DFT results

When a surface Ga atom (bonded to 4 O, and to O of the adsorbate; 1.9 Å below the adsorbate-free surface's top heavy atom) beside the adsorbed product of the step OH* + MeOH → OMe* + H2O on hydroxylated β-Ga2O3(010), with 5.8 terminal OH and 5.8 bridging OH per nm² (coverage 0.73 per nm²) is calculated with HSE06 ΔSCF on r2SCAN+rVV10 geometries (remark: its lab check passed, but had no case like this; its calibration, in a metal, may not carry over; the product may have lower forms), the E$_B$(Ga 2p3/2) (adsorbate-free surface E$_{vac}$ = 0, calibrated to one experimental line) is 1122.72 eV.